Simulation summary

a-SiO₂ (4.1 OH/nm²), reaction O-H* + HfCp2Cl2 → O-Hf(C5H5)Cl2* + CpH (HfCp2Cl2 = dichlorobis(cyclopentadienyl)hafnium) at a full inhibitor layer of acetic acid (bound by AcOH + OH* → C2H3O2* + H2O; 3.4 per nm²), less one molecule per cell,, A = 1.45 nm², P = 10 Pa by transition-state theory on optB88-vdW//r²SCAN+rVV10 (remark: not checked against measurements; one patch of a glass that a learned potential made; the slab has a lower form; with estimated vibrations) => log10 of the rate constant of the reaction from the adsorbed state in s⁻¹ (250 °C) -4.5